Calculations on P on S's site beside a vacancy of S in the same plane in free-standing monolayer 2H-MoS2 with rev-vdW-DF2 (remark: not checked against measurements) yield a formation energy when neutral (from black P and α-S) of 4.71 eV.
With r²SCAN+rVV10, we obtain for arsenic atom replacing selenium in a free-standing 2H-WSe2 monolayer (remark: depends on the cell's size; a carrier spreads over the cell; not checked against measurements) a formation energy when neutral (from solid As and solid Se) of 1.74 eV.
Calculations on yttrium atom replacing tungsten in a free-standing 2H-WS2 monolayer with r²SCAN+rVV10 (remark: a lower bound, as the guest's own compounds aren't counted; not checked against measurements) yield a formation energy when neutral (W-rich, with Y from hcp Y) of 0.68 eV and a formation energy when neutral (S-rich, with Y from hcp Y) of -1.87 eV.